## Tl3Ni/amorphous ZrO2 interface
r2SCAN with HSE06 band edges results
remark: a learned potential made the glass; doubtful
hole barrier: 4.018 eV

## InAlAs (In content 31.25%)/CdMgSe (Cd content 12.5%) heterojunction, strained to InP (110)
HSE06 + SOC results
hole barrier from the first layer into the second: 1.481 eV
theoretical first layer's gap: 1.633 eV
theoretical second layer's gap: 3.155 eV

## monolayer PtSe2 supported on RhTe2
r2SCAN+rVV10 with HSE06 band edges results
remark: this method failed a lab check: a barrier's change between two contacts, against spectra
electron barrier: 0.832 eV
hole barrier: 0.91 eV

## film of TiAlN2(001) [rock salt (100)] on cubic C(100)
r2SCAN+rVV10 results
shortest distance across: 2.05 Å

## Si(001)/NiSi(001) heterointerface with As atoms occupying Si sites, 1.12×10¹⁴ per cm²
HSE06 results
remark: the contact is strongly strained; the reference site may not be converged; an idealized interface; the same calculation in r2SCAN failed its lab check
segregation energy (from the interior of Si): -0.94 eV
segregation energy (from the interior of NiSi): -1.08 eV
partition energy (inside NiSi less inside Si): 0.14 eV

## InAlAs2(001) contacted by W2B
r2SCAN results
interface energy: 2.08 J/m²

## Al in Ru
r2SCAN results
slope of the stacking-fault energy: -33.702 mJ/m² per at.%
stacking-fault energy of the pure metal: 702.062 mJ/m²
volume added per dissolved atom: 0.662 Å³

## film of FeB(110) on CuSe2(101)
r2SCAN+rVV10 results
work of separation: 1.62 J/m²
shortest distance across: 1.97 Å
contact potential: -0.36 eV

## P6/mmm FeSn(0001) on Pnma SrCaSn(100)
r2SCAN+rVV10 results
remark: this method failed a lab check: work of separation
work of separation: 1.37 J/m²

## film of cubic HfO2(110) on La2SiO5(100)
r2SCAN+rVV10 results
work of separation: 1.39 J/m²
shortest distance across: 2.10 Å
interface dipole: 0.78 eV

## hexagonal CdS(10-10)/InSe(0001) [P63/mmc] heterojunction
r2SCAN+rVV10 with HSE06 band edges results
valence offset (film less substrate): -0.41 eV
conduction offset (film less substrate): 0.66 eV

## AlN(0001) contacted by HfGe
r2SCAN with HSE06 band edges results
remark: this method failed its lab check
electron barrier: 2.44 eV
hole barrier: 3.16 eV

## GaN(000-1) contacted by ScB12
r2SCAN results
interface energy: 0.37 J/m²

## amorphous La0.8Al0.2O0.91N0.39 gate dielectric on monolayer WS2
r2SCAN results
remark: a learned potential made the glass; this method failed its lab check
insulator density: 5.665 g/cm³
insulator's optical permittivity: 4.818

## ZnS0.625Te0.375/Hg0.125Zn0.875Se on GaAs(001)
HSE06 + SOC results
electron barrier from the first layer into the second: -0.476 eV
hole barrier from the first layer into the second: 0.294 eV
theoretical first layer's gap: 2.030 eV
theoretical second layer's gap: 1.847 eV

## film of ZnSiAs2(110) on BeTe(110)
r2SCAN+rVV10 results
work of separation: 1.37 J/m²
shortest distance across: 2.21 Å
interface dipole: 0.22 eV

## amorphous Hf0.6Ti0.4O1.45N0.36 gate dielectric on monolayer MoS2
dielectric-dependent PBE0 results
remark: a learned potential made the glass; this method failed its lab check
theoretical insulator gap: 4.027 eV

## InGaSb2 (P-4m2)
dielectric-dependent hybrid r2SCAN results
theoretical band gap with spin-orbit coupling: 0.08 eV
measured: Ga0.5In0.5Sb (alloy, F-43m): band gap 0.34 eV

## ErAuSn(110)/CdTe(110) heterojunction
r2SCAN+rVV10 with HSE06 band edges results
remark: 4f levels left out
valence offset (film less substrate): 1.51 eV
conduction offset (film less substrate): 0.25 eV

## LaPd3 on BeTe(001)
r2SCAN with HSE06 band edges results
remark: this method failed its lab check
electron barrier: 1.65 eV
hole barrier: 0.76 eV

## ZnGeP2(100)/cubic ZnS(100) heterojunction, fit 2
r2SCAN+rVV10 with HSE06 band edges results
remark: not checked against measurements
valence offset (film less substrate): 0.80 eV
conduction offset (film less substrate): -0.73 eV

## film of PbTi3O7(001) on TeO2(110)
r2SCAN+rVV10 results
work of separation: 0.95 J/m²
shortest distance across: 1.88 Å
interface dipole: 0.47 eV

## film of Mn3Ga(001) on orthorhombic BaTiO3(010)
r2SCAN+rVV10 results
shortest distance across: 1.97 Å
interface dipole: 0.60 eV

## film of BaTiF6(10-10) on tetragonal ZrO2(001)
r2SCAN+rVV10 results
work of separation: 1.02 J/m²
shortest distance across: 1.84 Å
interface dipole: -0.89 eV